Calculated properties

With r2SCAN+rVV10, we obtain for KAlTe2 [C2/c] a calculated least direct gap of 2.48 eV.

Calculations on RbPS3 [R3m, no. 160] with DFT-HSE06 yield a calculated least direct gap of 2.55 eV.